Calculated properties

Within GGA-PBEsol, orthorhombic cesium lead bromide (-1.6% [010] uniaxial strain) is found to have a strain energy E_s of 0.557 meV per atom and an applied uniaxial stress (σ > 0 for tension) of -0.301 GPa.
Within GGA-PBEsol, wolframite-type scandium tantalate (biaxially strained by +0.75% in the (010) plane) is found to have a strain energy E_s of 1.295 meV per atom and an average in-plane stress (tensile positive) of 2.390 GPa.
ZnTe in F-43m (+1.5% shear strain between [110] and [001]) was studied in r²SCAN, where its strain energy E_s equals 0.695 meV per atom and its shear stress τ equals 0.506 GPa.
SnGeBi₂Te₅ in R3m (+0.8% [11̄00] uniaxial strain) was studied in rVV10, where its strain energy E_s equals 0.310 meV per atom and its applied uniaxial stress (σ > 0 for tension) equals 0.335 GPa.
K5H4F in R-3m (+1.2% shear strain between [0001] and [11-20]) was studied in SevenNet-0 (machine-learned potential), where its strain energy E_s equals 0.113 meV per atom and its shear stress τ equals 0.135 GPa.
AgCs₅Cl₄ in I4/mmm (-0.8% [001] uniaxial strain) was studied in GGA-PBEsol, where its strain energy E_s equals 0.248 meV per atom and its applied uniaxial stress (σ > 0 for tension) equals -0.238 GPa.
zinc-blende ZnSe in F4̄3m (+1.5% [110] uniaxial strain) was studied in r²SCAN, where its strain energy E_s equals 1.210 meV per atom and its applied uniaxial stress (σ > 0 for tension) equals 1.185 GPa.
Within PET-OMat-S (machine-learned potential), ordered AlP₀.₇₅As₀.₂₅ in Amm2 (biaxially strained by -1.5% in the (010) plane) is found to have a strain energy E_s of 5.015 meV per atom and an average in-plane stress (tensile positive) of -2.494 GPa.
TiAl₂MgO₆ in R3 (-3.6% [0001] uniaxial strain) was studied in rigid-ion Morse (force field), where its strain energy E_s equals 12.81 meV per atom and its applied uniaxial stress (σ > 0 for tension) equals -12.07 GPa.
Within GGA-PBEsol, LiVF6 in C2/m (-1.2% uniaxial strain along [001]) is found to have a strain energy E_s of 0.135 meV per atom and an applied uniaxial stress (σ > 0 for tension) of -0.240 GPa.
InTa₃ in P4/mmm (+2.4% [001] uniaxial strain) was studied in PET-OMAD-S (machine-learned potential), where its strain energy E_s equals 4.317 meV per atom and its applied uniaxial stress (σ > 0 for tension) equals 2.981 GPa.
Within r²SCAN+D3(BJ), ordered CuGa₀.₅Al₀.₅Se₂ in I4̄ (+5.4% shear deformation between [110] and [001]) is found to have a strain energy E_s of 8.555 meV per atom and a shear stress τ of 2.373 GPa.
GeSi₂ in P3m1 (under uniaxial strain of +2.4% in the [0001] direction, other dimensions fixed) was studied in GGA-PBEsol, where its strain energy E_s equals 6.535 meV per atom and its applied uniaxial stress (σ > 0 for tension) equals 4.127 GPa.
ordered ZnGa₀.₅Al₁.₅O₄ in R3̄m (under biaxial strain of +2.4% in the (0001) plane, other dimensions fixed) was studied in GGA-PBEsol, where its strain energy E_s equals 15.61 meV per atom and its average in-plane stress (tensile positive) equals 10.23 GPa.
ScMg₄Sr in F4̄3m (under uniaxial strain of +2.4% in the [110] direction, other dimensions fixed) was studied in PET-OMat-S (machine-learned potential), where its strain energy E_s equals 2.501 meV per atom and its applied uniaxial stress (σ > 0 for tension) equals 1.224 GPa.
Within PET-OMat-S (machine-learned potential), AuLaS₂ in P2₁/m (+3.6% [100] uniaxial strain) (remark: doubtful) is found to have a strain energy E_s of 5.063 meV per atom and an applied uniaxial stress (σ > 0 for tension) of 1.442 GPa.